Within DFT (r2SCAN), a neutral Ru-on-B antisite in TaRu3B (Pm-3m) (40-atom cell) is found to have a density of states within about 0.4 eV of the Fermi level of 0.451 states/eV per atom. Ni substituting for Zn in Mg3Sc2Au2Zn (P-4m2) (1 in 4) was studied in MS-B86bl, where its density of states within about 0.4 eV of the Fermi level equals 0.489 states/eV per atom. Within DFT (PBEsol), Ti2Pt12ZnGa (I4/mmm) is found to have a density of states within about 0.4 eV of the Fermi level of 0.538 states/eV per atom and an energy of mixing from TiPt6Ga and TiPt6Zn in the P4/mmm structure of -1.725 meV/atom. A neutral missing Si atom in TiNbSi2As2 (P4mm, #99) (calculated in a cell of 24 atoms) was studied in hybrid DFT (HSE06), where its density of states within about 0.4 eV of the Fermi level equals 0.291 states/eV per atom.